Calculated properties

CHGNet 0.3.0 (machine-learned potential) run on Fe5NiGa2 (I4/mmm), -2% biaxial strain in the (100) plane finished: strain energy = 5.960 meV atom⁻¹, average in-plane stress (tensile positive) = -3.965 GPa
DFT (r2SCAN) run on manganese (R-3m), at p = 15 GPa finished: lattice constant a = 2.422 Å, c-axis length = 17.67 Å, crystallographic density Dx = 9.150 g cm⁻³, mean NN distance = 2.408 Å, smallest first-neighbour distance of manganese = 2.408 Å, maximum first-shell bond length around manganese = 2.422 Å; vs experiment: Mn (I-43m) at ambient pressure: density = 7.3 g/cm³ (near STP)